RPBE ΔSCF on r²SCAN+rVV10 geometries run on bare (110)-oriented molybdenum surface, surface Mo atom (bonded to 10 Mo, and to S of the adsorbate; 0.1 Å above the adsorbate-free surface's top heavy atom; one of 2 alike) beside intact adsorbed HexSH, coverage 0.89 per nm² (remark: its lab check passed, but had no case like this; at best metastable, as a reacted form is lower) finished: binding energy Eb of the molybdenum 3d5/2 level with respect to the Fermi energy after calibration to one experimental line = 227.70 eV, ΔBE(Mo 3d5/2) vs. the substrate peak = -0.19 eV